DFT results

crystal	symmetry	case	functional	remark	result
Al2In2P3As	Pm, No. 6	keeping the In2Al2P3Sb lattice	DFT-PBEsol	-	reciprocal of the direction-averaged inverse hole effective mass 0.167 m_0; Voigt–Reuss–Hill shear modulus 35.60 GPa; aggregate Young's modulus Y (VRH) 87.89 GPa; Poisson's ratio (Voigt–Reuss–Hill average) 0.234; polycrystalline longitudinal elastic wave velocity vl 5.217 km s⁻¹
cubic Cs3Sb	Fm-3m	-	PBE+rVV10L	-	reciprocal of the direction-averaged inverse hole effective mass 0.735 m_0
ordered AlAs0.5Sb0.5	R3m, No. 160	-	DFT-PBE	-	reciprocal of the direction-averaged inverse hole effective mass 0.177 m_0; Voigt–Reuss–Hill shear modulus 33.07 GPa; aggregate Young's modulus Y (VRH) 82.93 GPa; second-order elastic constant C11 104.7 GPa; second-order elastic constant C12 33.30 GPa
Hf3SrBa2O9	Cmmm, No. 65	-	DFT-PBE	doubtful	reciprocal of the direction-averaged inverse hole effective mass 1.205 m_0